DFT results

[r2SCAN] amorphous Al2O3 with a crystalline Zr3Ag metal gate (remark: a learned potential made the glass; this method failed its lab check): effective work function of the metal on the dielectric = 3.758 eV
[r2SCAN] amorphous Al2O3 with a largely disordered AlIr metal gate, with 4.5 interfacial O atoms per nm² (remark: a learned potential made the glass; this method failed its lab check): effective work function of the metal on the dielectric = 4.813 eV
[r2SCAN] IrTi on amorphous SiO2 (remark: a learned potential made the glass): effective work function of the metal on the dielectric = 4.013 eV, Φ_m,vac (separated metal slab) = 3.638 eV
[r2SCAN] crystalline Mo3TiN4 on amorphous HfO2 with 2 O/nm² between them (remark: a learned potential made the glass; this method failed its lab check): effective work function of the metal on the dielectric = 4.516 eV
[r2SCAN] amorphous HfO2 with a crystalline Ru3Nb metal gate, with 4.5 interfacial O atoms per nm² (remark: a learned potential made the glass; this method failed its lab check): effective work function of the metal on the dielectric = 4.592 eV
[r2SCAN] amorphous ZrO2 with a largely disordered Tl3Mg metal gate, with 7 interfacial O atoms per nm² (remark: a learned potential made the glass; this method failed its lab check): effective work function of the metal on the dielectric = 4.816 eV
[r2SCAN] crystalline NbPt on amorphous Al2O3 with 2 O/nm² between them (remark: a learned potential made the glass; this method failed its lab check): effective work function of the metal on the dielectric = 4.602 eV
[r2SCAN] amorphous ZrO2 with a crystalline Hf3AlC4 metal gate, with 2 interfacial O atoms per nm² (remark: a learned potential made the glass; this method failed its lab check): effective work function of the metal on the dielectric = 3.464 eV
[r2SCAN] CrFe on amorphous Al2O3 (remark: a learned potential made the glass; this method failed a lab check: effective work function on HfO₂): effective work function of the metal on the dielectric = 4.223 eV
[r2SCAN] amorphous ZrO2 with a crystalline Ir3Ta metal gate, with 2 interfacial O atoms per nm² (remark: a learned potential made the glass; this method failed its lab check): effective work function of the metal on the dielectric = 4.834 eV
[r2SCAN] amorphous HfSiO4 with a largely disordered Lu3Pt metal gate, with 4.5 interfacial O atoms per nm² (remark: a learned potential made the glass; this method failed its lab check): effective work function of the metal on the dielectric = 3.518 eV
[r2SCAN] amorphous HfO2 with a Co3Ca metal gate (remark: a learned potential made the glass; this method failed a lab check: effective work function on HfO₂): effective work function of the metal on the dielectric = 3.387 eV
[r2SCAN] amorphous HfSiO4 with a crystalline Hf3AlN4 metal gate, with 4.5 interfacial O atoms per nm² (remark: a learned potential made the glass; this method failed its lab check): effective work function of the metal on the dielectric = 3.777 eV
[r2SCAN] amorphous HfO2 with a crystalline ScZrN2 metal gate, with 7 interfacial O atoms per nm² (remark: a learned potential made the glass; this method failed its lab check): effective work function of the metal on the dielectric = 6.065 eV
[r2SCAN] Ti on amorphous HfO2 (remark: a learned potential made the glass; this method failed a lab check: effective work function on HfO₂): effective work function of the metal on the dielectric = 3.539 eV
[r2SCAN] amorphous ZrO2 with a RuW metal gate (remark: a learned potential made the glass; this method failed a lab check: effective work function on HfO₂): effective work function of the metal on the dielectric = 4.186 eV
[r2SCAN] amorphous HfO2 with a crystalline AuPt metal gate, with 4.5 interfacial O atoms per nm² (remark: a learned potential made the glass; this method failed its lab check): effective work function of the metal on the dielectric = 6.349 eV
[r2SCAN] crystalline Nb3MoC4 on amorphous HfSiO4 with 7 O/nm² between them (remark: a learned potential made the glass; this method failed its lab check): effective work function of the metal on the dielectric = 4.562 eV
[r2SCAN] amorphous ZrO2 with a Ta3Zr metal gate (remark: a learned potential made the glass; this method failed a lab check: effective work function on HfO₂): effective work function of the metal on the dielectric = 3.855 eV
[r2SCAN] amorphous SiO2 with a Ti3Ir metal gate (remark: a learned potential made the glass): effective work function of the metal on the dielectric = 3.690 eV, Φ_m,vac (separated metal slab) = 3.479 eV, unrelaxed work of separation = 2.853 J/m²
[r2SCAN] amorphous ZrO2 with a crystalline Ti3Re metal gate (remark: a learned potential made the glass; this method failed its lab check): effective work function of the metal on the dielectric = 3.645 eV
[r2SCAN] amorphous HfO2 with a Co3Cd metal gate (remark: a learned potential made the glass; this method failed a lab check: effective work function on HfO₂): effective work function of the metal on the dielectric = 3.835 eV
[r2SCAN] W3Sn on amorphous Al2O3 (remark: a learned potential made the glass; this method failed a lab check: effective work function on HfO₂): effective work function of the metal on the dielectric = 4.448 eV
[r2SCAN] amorphous Al2O3 with a crystalline WZrN2 metal gate, with 7 interfacial O atoms per nm² (remark: a learned potential made the glass; this method failed its lab check): effective work function of the metal on the dielectric = 5.064 eV